First-principles data

1. WO2Br2 (tungsten dioxydibromide) (Cc, no. 9): vdW-DF3-opt2 mean atomic volume 22 Å³ per atom
2. RhTe3 (Im-3, no. 204): r2SCAN+rVV10 density 7.36 g cm⁻³, cohesive energy (E_coh) 3.51 eV per atom, D(EF) 0.519 per eV per atom
3. AuPtRbCs2 (P3m1, no. 156): HSEsol computed Eg^dir 1.52 eV, density 6.06 g cm⁻³, E_compound − E_competing phases 141 meV/atom
4. SnThF6 (P2, no. 3): r2SCAN magnetization M 0.0 μB/atom
5. Fe3Na5O8 (P4_32_12, no. 96): r2SCAN magnetization M 0.0 μB/atom
6. Mg3Cs2SiAs4 (C222, no. 21): r2SCAN magnetization M 0.0 μB/atom
7. perovskite NaSbO3 (Pnma): DD-r2SCANH with spin-orbit coupling excess of the smallest direct bandgap over the fundamental bandgap at the DD-r2SCANH level 0.00 eV
8. NaLaS2 (R-3m): r2SCAN+rVV10 E_compound − E_competing phases 24 meV/atom